## gaseous Ta(NEt2)3⁻, doublet, anion of: tris(diethylamido)tantalum
r2SCAN-D4//ωB97X-D3(BJ) results
remark: more diffuse functions might bind the anion more; the ion is at best metastable
Eel(quartet) − Eel(doublet): 0.25 eV